{"compound": "Cu (copper)", "space_group": "Fm-3m, cubic", "system": "interstitial O paired with Zr substituting for Cu, 108-site supercell, 1.97 Å apart, sharing 4 host neighbours, O beside 5 Cu", "method": "RPBE on rescaled r²SCAN geometries", "remark": "not checked against measurements", "pair binding energy (positive when binding is favorable) [eV]": 1.167}
{"compound": "an O vacancy in amorphous In-Ga-Zn oxide (In:Ga:Zn = 4:1:1)", "system": "174-atom sample no. 7", "method": "HSE06 (relaxed in HSE06) + transition-state theory with r²SCAN prefactors", "remark": "a learned potential made the glass; not checked against measurements; the highest saddle's energy is only estimated", "diffusion activation energy of the defect (charge state +2, 100–400 °C) [eV]": 1.39, "log10 of the diffusion pre-exponential factor D0 in cm²/s, charge state +2, 100 to 400 °C": -2.2}
{"compound": "protolytic elimination of H2 from IrH(CO)4 + HCOOH to form Ir(HCOO)(CO)4 in the gas phase", "method": "ωB97X-D3(BJ)", "entropy change of the reaction at 298 K and 1 bar [J/(mol K)]": -46.4, "ΔZPVE from reactants to products [kJ mol⁻¹]": -20.8}
{"compound": "gaseous GeF3(OH)", "system": "name: trifluoro(hydroxy)germane", "method": "PBE0-D3(BJ)//ωB97X-D3(BJ)", "remark": "not checked against measurements", "IP_vert [eV]": 13.43, "first adiabatic ionization energy [eV]": 12.46, "EA (adiabatic) [eV]": 1.12, "anion vertical electron detachment energy (VEDE) [eV]": 3.37}
{"compound": "AlN (aluminum nitride)", "space_group": "P6_3mc, hexagonal", "system": "Se substituting for N at a prismatic stacking fault (PSF) on (11-20), with a shift of 1/2[1-101], charge +1", "method": "PBEsol on r²SCAN geometries", "remark": "not checked against measurements", "ΔE_seg (site adjacent to the fault plane, nearest position, negative = segregation favored) [eV]": -0.648}
{"compound": "O(2×2)/Ru(0001) surface with hcp-site O at 1/4 ML coverage", "system": "Si atom (in ISi; bonded to I, and to O and Ru of the surface) of reacted SiI4 (split into ISi (on O and Ru) and 3 × I (on Ru)), coverage 0.99 per nm²", "method": "r²SCAN ΔSCF on r²SCAN+rVV10 geometries", "remark": "not checked against measurements; other products may be lower", "silicon 2p3/2 core-electron binding energy shift (ΔCEBE) from Si bonded to 4 I in gaseous SiI4, after addition of the work function of the surface without adsorbate [eV]": -3.37, "initial-state component of the Si 2p3/2 XPS chemical shift with respect to Si coordinated by 4 I in gaseous SiI4, after addition of the adsorbate-free substrate's work function [eV]": -1.41, "Si 2p3/2 binding-energy shift due to final-state effects, relative to silicon bonded to 4 iodine atoms in gaseous SiI4, after adding the work function of the surface without adsorbates [eV]": -1.96}
{"compound": "an isolated pair of neutral Si and Ca atoms", "system": "lowest electronic state found, the interaction energy over the bare nuclei's repulsion", "method": "scalar-relativistic r²SCAN", "remark": "not checked against measurements", "V(r)/[Z₁Z₂e²/(4πε₀r)] at a separation of 0.45 Å": 0.100, "V(r)/[Z₁Z₂e²/(4πε₀r)] at a separation of 0.5 Å": 0.0827, "V(r)/[Z₁Z₂e²/(4πε₀r)] at a separation of 0.6 Å": 0.0593, "V(r)/[Z₁Z₂e²/(4πε₀r)] at a separation of 0.7 Å": 0.0452, "V(r)/[Z₁Z₂e²/(4πε₀r)] at a separation of 0.8 Å": 0.0354, "V(r)/[Z₁Z₂e²/(4πε₀r)] at a separation of 0.9 Å": 0.0271}
{"compound": "MgO (magnesium oxide)", "space_group": "Fm-3m, cubic", "system": "in shear on (111) along [1-10], other stresses relaxed", "method": "r²SCAN", "remark": "past the first instability in r2SCAN", "energy increase ΔE relative to the unsheared crystal at 17.5% shear strain [meV/atom]": 95.9, "energy increase ΔE relative to the unsheared crystal at 21% shear strain [meV/atom]": 130.8, "energy increase ΔE relative to the unsheared crystal at 24.5% shear strain [meV/atom]": 167.2, "energy increase ΔE relative to the unsheared crystal at 26.2% shear strain [meV/atom]": 184.9, "energy increase ΔE relative to the unsheared crystal at 28% shear strain [meV/atom]": 203.8, "energy increase ΔE relative to the unsheared crystal at 31.5% shear strain [meV/atom]": 239.3}
{"compound": "amorphous In-Zn-O with In:Zn = 2:1", "system": "O atom (bonded to 2 In and 1 Zn; 3.12 Å from the defect) at an O vacancy (charge +2; the missing O was bonded to 3 In; nearest metals In at 2.2 Å, In at 2.2 Å, In at 2.8 Å, In at 3.3 Å and In at 3.6 Å)", "method": "r²SCAN", "remark": "not checked against measurements; a learned potential made the glass; includes a lasting rearrangement of the glass; without the cell's charged background, about 0.2 eV higher per unit of positive charge; with the core hole its sign may differ", "initial-state ΔBE(O 1s) vs. the O mean in the defect-free film [eV]": 0.14, "initial-state O 1s core-level binding energy shift relative to the same atom in the defect-free structure [eV]": -0.02}
{"compound": "SiO2/relaxed Si0.5Ge0.5(001)", "system": "Si atom (bonded to 4 O at 1.61 to 1.63 Å; 5.7 Å into the amorphous SiO2 from the interface) in a stack", "method": "r²SCAN ΔSCF on HSE06 geometries", "remark": "atoms' shifts narrowly missed their lab check; one small model of the interface; the alloy is an ordered stand-in; the frozen core made Si's shifts 12% too large in test molecules; includes this model's interface dipole", "Si 2p CLS vs. mean BE inside Si0.5Ge0.5 [eV]": 4.49}
{"compound": "a-InGaZnO (In:Ga:Zn = 2:2:1)", "system": "O atom (bonded to 1 In and 2 Ga at 1.86 to 2.14 Å), defect-free, quenched sample 6", "method": "r²SCAN with semicore states", "remark": "such values missed their lab check; a learned potential made the glass", "oxygen-17 quadrupolar coupling C_Q [MHz]": 3.37}
{"compound": "formation of [Ag(C3H4N2)(H2O)2]⁺ from [Ag(H2O)4]⁺ and C3H4N2 in water with loss of 2 H2O", "system": "ligand, in any protonation state: pyrazole", "method": "ωB97M-V/SMD//B3LYP-D4 with 12 explicit outer waters", "remark": "this method missed its lab check; the method's mean absolute error on like measurements is 1.8 log units", "common logarithm of the equilibrium binding constant at 25 °C": 2.9, "ΔrG° at 25 °C [kJ mol⁻¹]": -16.8}
{"compound": "gas-phase dissociation TiCp(NMe2) → Ti(NMe2) + Cp", "method": "B2GP-PLYP-D3(BJ)//ωB97X-D3(BJ)", "remark": "not checked against measurements; a ground state's spin is unsure", "0 K bond dissociation energy [eV]": 4.45}
{"compound": "surface reaction NH3_ads → NH2_ads + H_ads on Mo(110) with 3.6 × 10¹⁴ cm⁻² of preadsorbed Br", "system": "1.12 nm² cell", "method": "rev-vdW-DF2", "stretched N-H bond length in the TS geometry (bond breaking) [Å]": 1.33, "transition-state imaginary-mode wavenumber with immobile slab atoms, sign dropped [cm^-1]": 1274, "net adsorbate charge at the transition state from Bader analysis [e]": -0.30, "E_ZPE(TS) − E_ZPE(IS) [eV]": -0.18}
{"compound": "amorphous In-Ga-Zn oxide (In:Ga:Zn = 1:2:1)", "system": "In atom (bonded to 6 O; to 5 O without the defect; 3.16 Å from the defect) at an O vacancy (charge +2; the missing O was bonded to 1 In and 2 Ga; nearest metals Ga at 2.0 Å, In at 2.4 Å, Ga at 2.6 Å, Zn at 2.6 Å and In at 3.2 Å)", "method": "HSE06 on r²SCAN geometries", "remark": "such values missed their lab check, which had only other elements; a learned potential made the glass; includes a lasting rearrangement of the glass", "indium-115 quadrupolar coupling C_Q [MHz]": -284}
{"compound": "adsorbed Al monomer on Si(100)-(2×1) with one Cl at each end of every surface dimer", "method": "HSE06//r²SCAN+rVV10", "remark": "the same calculation in r2SCAN+rVV10 missed its lab check on barriers; a lower site between the capping atoms may have been missed; may depend on the cell and k-mesh", "hopping diffusion barrier E_hop along the lowest-barrier direction [eV]": 0.274}
{"compound": "Si(001)-(2×1):H with a single Ge atom directly beneath the reaction site", "system": "reaction H(g) + H* → H2(g) (abstraction by a radical) at a surface Si atom, 2.36 nm² cell", "method": "r²SCAN+rVV10", "remark": "this method missed its lab check on barriers; no saddle was found", "Ea from the start of the path [eV]": 0.00}
{"compound": "transition state of the gas-phase reaction MoH2Cp2 + Si(OH)(OSiH3)3 → MoH(OSi(OSiH3)3)Cp2 + H2", "system": "singlet path; second reactant: a molecular model of a lone silanol; surface modeled: silica", "method": "ωB97X-D3(BJ)", "bond-breaking Mo···H distance [Å]": 2.34, "Mayer bond order of the scissile molybdenum–hydrogen bond": 0.23, "bond-breaking H···O distance [Å]": 1.78, "Mayer bond order of the scissile hydrogen–oxygen bond": 0.02, "distance between the Mo and O atoms of the bond being made [Å]": 2.76, "Mo–O Mayer bond order (forming bond)": 0.17}
{"compound": "the reaction SiClF* → SiF* + Cl* on Si-terminated tetragonal MoSi2(112)", "method": "r²SCAN+rVV10//rev-vdW-DF2", "remark": "the same calculation in rev-vdW-DF2 missed its lab check", "transition-state energy relative to the adsorbed reactant [eV]": 0.38}
{"compound": "a-InGaZnO4 cooled at a rate of 3 × 10¹² K/s", "system": "O atom (bonded to 1 In, 1 Ga and 1 Zn at 1.84 to 2.22 Å), defect-free, quenched sample 3", "method": "LAK on r²SCAN geometries", "remark": "such values missed their lab check; a learned potential made the glass", "oxygen-17 quadrupolar coupling C_Q [MHz]": -2.71}
{"compound": "hydrogenated amorphous silicon carbide (SiC:H) with 42% H (modelled as Si40C44H60)", "system": "one CH4 molecule", "method": "r²SCAN+rVV10", "remark": "not checked against measurements; the glass is a bond-switching model", "solution energy E_sol at the lowest-energy site (gas-phase reference, negative = bound, median over 5 simulation cells) [eV]": 0.09, "zero-point-corrected solution energy at the lowest-energy site (gas-phase reference, negative when bound, median over 5 cells) [eV]": 0.18}
{"compound": "bare m-HfO2(-111) surface", "system": "surface Hf atom (bonded to 6 O, and to N of the adsorbate; 1.1 Å below the adsorbate-free surface's top heavy atom) beside intact adsorbed SiMe2(NMe2)2, coverage 0.76 per nm²", "method": "HSE06 ΔSCF on r²SCAN+rVV10 geometries", "remark": "its lab check passed, but had no case like this; its calibration, in a metal, may not carry over; at best metastable, as a reacted form is lower; less sure for a transition metal in a compound", "hafnium 4f7/2 ionisation energy referred to the adsorbate-free surface's vacuum level after calibration against a single measured line [eV]": 21.76}
{"compound": "atomic silicon adsorbed on the Si-terminated (10-12) surface of TaSi2 in the C40 structure", "system": "ideal cut, lowest-energy termination", "method": "GGA-PBEsol", "remark": "the same calculation in r2SCAN missed its lab check on pure metals' adatoms; uses lower magnetic states in which it wasn't relaxed; this ideal face wouldn't be stable in equilibrium", "Em (∥ [010]) [eV]": 0.75, "ETS − E(lowest metastable state) on the migration path along [010] [eV]": 0.47, "migration energy barrier transverse to [010] [eV]": 0.89, "energy barrier for migration transverse to [010] from the lowest metastable minimum on the path [eV]": 0.71}
{"compound": "protolytic elimination of CH4 from Zn(CH3)2 + CH3OH to form Zn(CH3O)(CH3) in the gas phase", "method": "transition-state theory with Eckart tunneling on PW6B95-D3(BJ)//ωB97X-D3(BJ)", "remark": "the same calculation in ωB97M-V missed its lab check on rates", "log₁₀[k∞(100 °C)/(cm³ molec⁻¹ s⁻¹)]": -22.2, "log₁₀[k∞(200 °C)/(cm³ molec⁻¹ s⁻¹)]": -20.4, "log₁₀[k∞(300 °C)/(cm³ molec⁻¹ s⁻¹)]": -19.1, "log₁₀[k∞(400 °C)/(cm³ molec⁻¹ s⁻¹)]": -18.1}
{"compound": "aqueous [Ce(H2PO4)(H2O)7]²⁺", "system": "square antiprismatic, doublet, ligand bound by 1 phosphoryl O, protonated at phosphoryl O ×2; ligand, in any protonation state: phosphate", "method": "ωB97M-V/SMD//B3LYP-D4 with no outer waters", "Wiberg bond order from Ce to the ligand's phosphoryl O": 0.51, "Ce–Ow Wiberg bond index (min)": 0.25, "max. WBI(Ce–OH2)": 0.32}
{"compound": "(111) face of bare silver", "system": "ordered monolayer of the phosphonic acid C18H39O3P (R-PO(OH)2 → RPO3H* + ½ H2, R = octadecyl), 3.97 molecules per nm², 2 per cell", "method": "BEEF-vdW on rev-vdW-DF2 geometries", "remark": "this kind of calculation missed its lab check; such changes were mostly too negative", "Φ_coated − Φ_uncoated [eV]": -0.41}
{"compound": "gas-phase reaction BiH2(NEt2) → BiH2(NHEt) + C2H4", "method": "transition-state theory on r²SCAN-D4//PBE0-D3(BJ)", "remark": "not checked against measurements", "lg(k∞/s⁻¹) at T = 200 °C": -11.0, "lg(k∞/s⁻¹) at T = 300 °C": -6.7, "lg(k∞/s⁻¹) at T = 400 °C": -3.7}
{"compound": "the gas-phase ion-pair formation e⁻ + HfF3Cl → HfF3⁺ + Cl⁻ + e⁻", "method": "r²SCAN-D4//ωB97X-D3(BJ)", "remark": "not checked against measurements", "0 K thermochemical threshold energy [eV]": 9.79}
{"compound": "vacuum-separated ZrO2 (101) slab containing 6 cation planes and constructed from the tetragonal structure (space group P42/nmc)", "system": "indexed on a 3.6 × 3.6 × 5.2 Å cell, bare, doped with 1 Al for Zr and 1 interstitial H per 45 Å² cell, dopants in the second cation layer", "method": "LDA on r²SCAN+rVV10 geometries", "remark": "not checked against measurements", "Al solution energy with α-Al2O3 and H2O as reactants and monoclinic ZrO2 as product [eV per Al]": 0.809, "change in E_vac(dopant side) − E_vac(far side) due to doping [eV]": -0.25}
{"compound": "tetragonal (P42/nmc) phase of ZrO2 doped with Sm on 12.5% of cation sites, with 3.12% of the O sites vacant for charge compensation", "system": "stress-free, one quasi-random Zr28Sm4O62 cell", "method": "LDA", "remark": "not checked against measurements", "min(apc, bpc, cpc) [Å]": 5.086, "intermediate axis length of the pseudocubic unit cell [Å]": 5.091, "pseudocubic long-axis length [Å]": 5.108}
{"compound": "amorphous SiO2 with 4.1 OH per nm²", "system": "MoCl5 adsorbed on a full inhibitor layer of phenylphosphonic acid (bound by PhPO3H2 + OH* → PC6H6O3* + H2O; 3.4 per nm²), less one molecule per cell,, 1.45 nm² cell, gas at 10 Pa", "method": "transition-state theory on optB88-vdW//r²SCAN+rVV10", "remark": "not checked against measurements; one patch of a glass that a learned potential made; the slab has a lower form; with estimated vibrations", "log10(θ) at adsorption-desorption equilibrium for the intact molecule, 400 °C, reactions ignored": -0.1}
{"compound": "CuAl", "space_group": "C2/m", "system": "Al on Cu's site, the 2a Cu site, cell with β = 125°", "method": "PBEsol + defect scattering theory", "remark": "not checked against measurements", "Tr(Δρ0)/(3c) (c → 0) [μΩ cm per at.%]": 2.91}